DFT results

Crystal & Symmetry & System & Method & Remark & Result \\
\hline
diffusion of Mg through the fcc Al lattice & - & - & r2SCAN & this method missed its lab check & Em(Mg_Al–V_Al) 0.72 eV \\
hexagonal La2O3 & P-3m1, trigonal & chromium on the lanthanum site, net spin 1 μB at charge +4 and 0 μB at charge +3 & HSE06 & an unsure charge correction; the host also self-traps holes; such barriers missed their lab check, and real ones can be far lower & classical h⁺ capture barrier (CCD curve crossing, q_initial = +3) 0.13 eV \\
wurtzite ZnO & P63mc, hexagonal & sulfur-sodium pair (S_O–Na_Zn), charge 0, spin 1/2, about C3v symmetry, nucleus: Zn with 4 O at 1.96 to 1.98 Å, 4.58 Å from the atom with the most spin, mean of 6 alike & HSE06 & this charge is never the stable one & ⁶⁷Zn quadrupolar coupling constant CQ 3.62 MHz; η_EFG 0.57; integrated spin magnetization in the atom's Voronoi volume 0.001 electrons; d-orbital spin population in the atom's PAW sphere 0.002 electrons \\
amorphous In-Ga oxide (In:Ga = 1:2) & - & In atom (bonded to 6 O; 3.35 Å from the defect) at an O vacancy (charge 0; the missing O was bonded to 1 In and 2 Ga; nearest metals Ga at 1.5 Å, In at 1.5 Å, Ga at 2.5 Å, Ga at 3.3 Å and In at 3.4 Å) & LAK on r²SCAN geometries & such values missed their lab check, which had only other elements; a learned potential made the glass & ¹¹⁵In NMR quadrupolar coupling parameter C_Q 218 MHz \\
N1 Ta1 & P-6m2, hexagonal & cadmium on the tantalum site & r2SCAN & a structure wasn't relaxed in its final electronic state & Bader charge on Cd 0.76 e; μ(Cd) 0.04 μB; trace of the relaxation volume tensor 3.7 Å3; d_min(Cd-N) 2.37 Å; d_min(Cd-Ta) 2.86 Å \\
a-InGaZnO (In:Ga:Zn = 3:2:1) & - & In atom (bonded to 5 O at 2.05 to 2.24 Å), defect-free, quenched sample 4 & HSE06 on r²SCAN geometries & such values missed their lab check, which had only other elements; a learned potential made the glass & ¹¹⁵In NMR quadrupolar coupling parameter C_Q 290 MHz \\
transition state of the gas-phase ligand exchange Rh(hfac)(CO)2 + SiH(CH3)3 → RhH(CO)2 + Si(CH3)3(OC(CF3)(CHC(CF3)(O))) & - & singlet path; hfac: hexafluoroacetylacetonate & ωB97X-D3(BJ) & - & Rh-O distance (breaking bond) 2.08 Å; order of the breaking rhodium-oxygen bond from Mayer analysis 0.26; Si-H distance (breaking bond) 1.74 Å; order of the breaking silicon-hydrogen bond from Mayer analysis 0.40; incipient Rh–H bond distance 1.65 Å; Mayer bond order of the developing rhodium–hydrogen bond 0.49 \\
interstitial carbon in the subsurface region of stepped Rh(211) & - & 1.4 C atoms/nm², most stable site up to 2.15 Å deep & rev-vdW-DF2 & - & z(C) − z(top atoms of clean surface) -2.04 Å; shortest C–Rh distance 1.97 Å; Bader charge on C -0.50 e \\